Computed values

According to r2SCAN with HSE06 band edges, interstitial O in YBi(PO4)2 (I-4m2) (in the growth that favours it most) has a defect formation energy at the valence band maximum (q = +2) of 3.05 eV, a defect formation energy at the valence band maximum (q = +1) of 2.43 eV, a defect formation energy at the valence band maximum (q = 0) of 3.28 eV, a defect formation energy at the valence band maximum (q = -1) of 6.18 eV and a defect formation energy at the valence band maximum (q = -2) of 8.66 eV.
According to r2SCAN, the (10-10) face of hexagonal GeLiSm (P-62m) (terminated by Sm over Ge) has a mean tensile surface stress (τ_11 + τ_22)/2 of 0.2 N/m.
At the r2SCAN+rVV10 level, the (010) face of monoclinic Cl5Pa (C2/c) (terminated by Cl over 2 Cl, from the bulk band edges) shows a conduction band minimum below the vacuum level of 5.74 eV.
According to r2SCAN with HSE06 band edges, the point defect V_O in hexagonal CaOSZn (P63mc) (remark: further charges may be stable) has a (+/2+) thermodynamic transition level above the valence band edge of 1.40 eV, a (+/2+) thermodynamic transition level below the conduction band edge of 2.64 eV, a (0/+) thermodynamic transition level above the valence band edge of 1.78 eV and a (0/+) thermodynamic transition level below the conduction band edge of 2.26 eV.
According to r2SCAN+rVV10 with HSE06 band edges, the point defect V_Se in monoclinic InNa3Se6Tm2 (C2/m) (Wyckoff 8j, (x, y, z) = (0.24, 0.34, 0.73), defect E_f minimized over growth conditions) (remark: further charges may be stable) has a defect formation energy at the valence band maximum (q = +2) of -0.66 eV, a defect formation energy at the valence band maximum (q = +1) of 0.78 eV and a defect formation energy at the valence band maximum (q = 0) of 1.89 eV.
At the r2SCAN level, the (10-14) face of rhombohedral BaMo2O12P3 (R-3c) (terminated by 2 O over Mo) shows a γ_surf of 0.89 J/m^2.
At the r2SCAN level, Si_Zn–V_Zn in OZn shows a (+/2+) thermodynamic transition level above the valence band edge of -0.46 eV and a (0/+) thermodynamic transition level above the valence band edge of -0.02 eV.
At the PBE0 level, Zr_Hf–O_i in orthorhombic HfO2 (Pca21) shows a pair binding energy (positive if bound) for (Zr_Hf–O_i)^{0} from Zr_Hf^{0} + O_i^{0} of 0.03 eV and a pair binding energy (positive if bound) for (Zr_Hf–O_i)^{2-} from Zr_Hf^{0} + O_i^{2-} of 0.04 eV.
At the r2SCAN with HSE06 band edges level, In on Cd's site in CdCN2 (R-3m) (in equilibrium with the phases into which the crystal would decompose) shows a defect formation energy at the valence band maximum (q = +1) of -1.74 eV and a defect formation energy at the valence band maximum (q = -1) of 3.54 eV.
According to r2SCAN with HSE06 band edges, the point defect Ga_i in rhombohedral Ga3O7P (R3m) (remark: further charges may be stable) has a (+/3+) thermodynamic transition level above the valence band edge of 3.75 eV and a (+/3+) thermodynamic transition level below the conduction band edge of 1.68 eV.
According to r2SCAN+U+rVV10, the (0001) face of 1T-Cl2V (terminated by Cl over V) has a calculated surface band gap of 3.24 eV.
According to HSE06, the point defect V_Ca in barytocalcite BaC2CaO6 (remark: further charges may be stable) has a (2-/-) thermodynamic transition level above the valence band edge of 1.00 eV and a (2-/-) thermodynamic transition level below the conduction band edge of 5.72 eV.
At the r2SCAN with HSE06 band edges level, the point defect V_La in orthorhombic CFLaN2 (Cmcm) (remark: further charges may be stable) shows a luminescence band width at room temperature for capture of an electron by the defect with charge -2 of 0.57 eV.
According to r2SCAN, a randomly mixed alloy of Y5Si0.75Ga2.25 (P63/mcm) has a formation enthalpy of -0.65 eV per atom.
According to r2SCAN with HSE06 band edges, the point defect Cu_i in orthorhombic CuS2Y (Pnma) has a (0/+) thermodynamic transition level above the valence band edge of 2.61 eV, a (0/+) thermodynamic transition level below the conduction band edge of 0.06 eV, a (-/0) thermodynamic transition level above the valence band edge of 2.66 eV and a (-/0) thermodynamic transition level below the conduction band edge of 0.01 eV.
At the r2SCAN+rVV10 level, the (101) face of tetragonal Br6K2Sn (P4/mnc) (terminated by Br over KBr) shows a γ_surf of 0.15 J/m^2.
At the HSE06 level, the (110) face of orthorhombic AsCuNa2 (Cmcm) (terminated by Na over As, from the bulk band edges) shows a valence band maximum below the vacuum level of 3.18 eV.
At the r2SCAN with HSE06 band edges level, the point defect Ti_C in orthorhombic CN4Si2 (Aea2) shows a number of unpaired electrons in the +2 charge state of 0.00, a number of unpaired electrons in the +1 charge state of 1, a number of unpaired electrons in the 0 charge state of 0.00, a number of unpaired electrons in the -1 charge state of 1, a number of unpaired electrons in the -2 charge state of 0.00 and a number of unpaired electrons in the -3 charge state of 1.
According to r2SCAN, the (112) surface of Ca5Si3 (I4/mcm) (ending in 2 Ca over Ca and, on the other side, ending in Ca over 2 Ca) has a mean specific surface energy of 0.81 J/m^2 and an isotropic part of the mean tensile surface stress of 0.9 N/m.
At the r2SCAN+rVV10 level, the (110) surface of CdSnSb2 (I-42d) (ending in CdSnSb2 over CdSnSb2) shows a mean tensile surface stress (τ_11 + τ_22)/2 of 0.6 N/m.
According to r2SCAN, the (0001) surface of CoNb4S8 (P63/mmc) (ending in half a plane of Co over 4 S) has a mean tensile surface stress (τ_11 + τ_22)/2 of -0.2 N/m.
At the r2SCAN+rVV10 with HSE06 band edges level, the point defect V_S in orthorhombic Ag3NbS2Se2 (Cmm2) (at the chemical potential limit most favorable to the defect) shows a defect formation energy at the valence band maximum (q = +1) of 2.51 eV, a defect formation energy at the valence band maximum (q = 0) of 2.05 eV and a defect formation energy at the valence band maximum (q = -1) of 4.09 eV.
According to r2SCAN, a dilute Mn solute in FeAl (P4/mmm) (remark: it replaces Fe; with a chemical potential of -0.19 eV for the replaced atom) has an impurity solution energy relative to its pure element of -0.14 eV.
According to r2SCAN+rVV10 with HSE06 band edges, a substitutional Sm impurity at the Sc site in scandium oxychloride (ScOCl) (Pmmn, orthorhombic) (growth conditions giving the lowest defect formation energy) has a defect formation energy at the valence band maximum (q = 0) of 0.87 eV.